First-principles data

* β-Si3N4 (space group P63/m), Se on N's site, on the N site with 3 Si neighbours at a mean 1.73 Å, net spin 0 μB at charge +1 and 1 μB at charge 0, in a metastable form at charge +1: DD-r2SCAN + one-dimensional multiphonon theory with HSE06 coupling (remark: one charge is never the lowest (negative U); one vibration describes it poorly; such values missed their lab check badly, and real capture can be far faster) direct non-radiative multiphonon capture cross-section for holes at 300 K, defect initially in charge state 0 3.7e-22 cm²
* MoSi2-type Ti2Pd, DFT-r2SCAN optimised crystal structure: r2SCAN + spin-orbit coupling + Boltzmann transport with a constant relaxation time (remark: the same calculation in r2SCAN missed its lab check on Hall coefficients for a constant mean free path) weak-field ordinary Hall coefficient at 295 K with the magnetic field along the a axis 0.699 ×10⁻¹⁰ m³/C, ordinary part of the weak-field Hall coefficient at 295 K for H//c (RH < 0 if electron-like) -0.702 ×10⁻¹⁰ m³/C, directional mean of the ordinary Hall coefficient for ωcτ ≪ 1 at 295 K (RH < 0 for electrons) 0.232 ×10⁻¹⁰ m³/C
* InGaZnO4 (amorphous, quench rate = 3 K/ps), In atom (bonded to 5 O and 1 H; to 5 O without the defect; 2.13 Å from the defect) at interstitial H (charge -1; as H on metal; nearest metals Ga at 1.6 Å, In at 2.1 Å, Zn at 2.6 Å, Zn at 3.2 Å and Zn at 3.3 Å): LAK on r2SCAN geometries (remark: such values missed their lab check, which had only other elements; a learned potential made the glass; usually not the lowest form at this charge; includes a lasting rearrangement of the glass) ¹¹⁵In C_Q 211 MHz
* a free-standing (101) film of 6 cation layers cut from tetragonal (P42/nmc) ZrO2, indexed on a 3.6 × 3.6 × 5.2 Å cell, bare, doped with 2 La for Zr and 1 O vacancy per 45 Å² cell, dopants in the outermost cation layer: one-shot HSE06 on r2SCAN+rVV10 orbitals and geometries (remark: not checked against measurements) ΔE_sol(La) (hex. La2O3 in, monoclinic ZrO2 out) -1.067 eV per La
* gaseous TiF4(PH3)⁺, doublet, in loosely held pieces, cation of: tetrafluoro(phosphine)titanium: ωB97X-D3(BJ) Hirshfeld charge of the titanium atom 0.89 e, minimum Hirshfeld charge on a single F atom -0.20 e, maximum Hirshfeld atomic charge q_max(F) -0.17 e, net Hirshfeld spin population at the Ti site 0.01, lowest spin population on an individual fluorine atom from Hirshfeld analysis 0.00, maximum Hirshfeld atomic spin population for F 0.06
* H interstitial in amorphous In-Ga-Zn-O (In:Ga:Zn = 5:1:3), mean across sites: DFT-HSE06 (remark: a learned potential made the glass; not checked against measurements; some of its traps are shallow in r2SCAN, and may ionise in a larger cell) energy change from the hydride to a hydroxyl with two neighboring trapped electrons at charge -1 -0.53 eV
* clean W(110), MoF6 adsorbed on a full inhibitor layer of aniline (bound by aniline → C6H6N* + ½ H2; 2.0 per nm²), surface cell area 1.48 nm²: transition-state theory on r2SCAN+rVV10 (remark: not checked against measurements; with estimated vibrations) Arrhenius E_des for intact molecular desorption at 400 °C 4.46 eV, log10 of the prefactor of molecular desorption in s⁻¹ at 400 °C 16.6, base-10 logarithm of the rate constant for desorption of the intact molecule in s⁻¹ at 250 °C -26.4, base-10 logarithm of the rate constant for desorption of the intact molecule in s⁻¹ at 400 °C -16.8, base-10 logarithm of the rate constant for desorption of the intact molecule in s⁻¹ at 550 °C -10.8
* rutile SnO2 (space group P42/mnm), vacancy of Sn, charge -1, spin 1/2, about C1 symmetry, nucleus: Sn with 6 O at 2.01 to 2.39 Å, 2.39 Å from the atom with the most spin: DD-PBE0 on HSE06 geometries (remark: the state is in doubt; the isotropic part lacks core polarization) isotropic component of the tin-119 hyperfine tensor 112 MHz, ¹¹⁹Sn dipolar hyperfine coupling T (A∥ = a_iso + 2T) 1.44 MHz
* monoclinic HfO2 (space group P21/c), nickel atom occupying a hafnium lattice site, +1 charge state, S = 1/2, symmetry close to C1: PBEsol on HSE06 geometries (remark: a lower, rearranged state exists; the ground state is unsure) total net spin on hafnium atoms -0.03 electrons, total net spin on nickel atoms 0.01 electrons, total net spin on oxygen atoms 1.02 electrons
* an isolated pair of neutral Be and Cs atoms, lowest electronic state found, relative to the separate atoms: scalar-relativistic Hartree-Fock (remark: not checked against measurements) V(r = 1.5 Å) 11.72 eV, V(r = 1.6 Å) 8.621 eV, V(r = 1.8 Å) 5.044 eV, V(r = 2 Å) 3.318 eV, V(r = 2.2 Å) 2.410 eV, V(r = 2.4 Å) 1.836 eV
* elementary step cyclo[CH(SiI)CHCHCHCH]* → cyclo[CH(Si)CHCHCHCH]* + I* over Si-terminated MoSi2(112) (tetragonal phase): harmonic transition-state theory on RPBE//rev-vdW-DF2 (remark: close to its periodic image, so may depend on the cell's size; the saddle is mainly another motion than the bond's breaking) lg(k_fwd/s⁻¹) at 200 °C 7.6, lg(k_fwd/s⁻¹) at 300 °C 8.6, lg(k_fwd/s⁻¹) at 400 °C 9.4, log10(k_rev/s⁻¹) at 300 °C, per site at unit coverages 6.2
* the gas-phase reaction WOF4 → WF4 + O: optB88-vdW//PBE0-D3(BJ) (remark: not checked against measurements) ΔrH(298 K) 733.2 kJ/mol